formula	symmetry	system	method	remark	energy relative to the Pm ordering with 38% unlike pairs [meV per atom]
ordered Mg0.25Zn0.75O	Cm	ordered P3m1 structure	PBE+D3(BJ)	doubtful: it includes the strain energy of another functional's geometry	1.130